Calculated properties

crystal & space group & case & theory & result \\
\hline
AlBN₂ & Pmc2₁ & (010) facet, 15.1 Å film & DFT (PBE) & ionization potential (IP) 5.22 eV \\
Ge₅Si₇ & Cm & aluminum dopant on a silicon site (site 2 of 7), 4.76% Al & DFT (PBEsol) & unit-cell parameter a 13.01 Å; b 3.920 Å; cell length c 11.13 Å; avg. dopant–NN distance (4 neighbors) 2.439 Å; volume change per atom 0.669 % \\